DFT results

- bare Ta(110), C atom (in C2H5Al; bonded to 3 H and Al) of reacted AlMe2Cl (split into C2H5Al (on Ta), H (on Ta) and Cl (on Ta)), coverage 0.81 per nm²: r2SCAN on r2SCAN+rVV10 geometries (remark: other products may be lower) Bader charge of C (ground state) -0.78 e